Calculated properties

| crystal | symmetry | system | functional | remark | electronic DOS in a window of about ±0.2 eV centered on the Fermi energy [states/eV per atom] |
|---|---|---|---|---|---|
| HfZrNbN3 | I4mm | +1% biaxial strain in the (110) plane | GGA-PBEsol | doubtful: the average over energy may be far from the value at the Fermi level itself, and can even change the other way | 0.358 |